DFT results

LDA run on MgZnGeO4 (Imma) (remark: doubtful: it includes the strain energy of another functional's geometry) finished: formation energy referenced to the Fd-3m phases of Mg2GeO4 and Zn2GeO4 = -4.785 meV per atom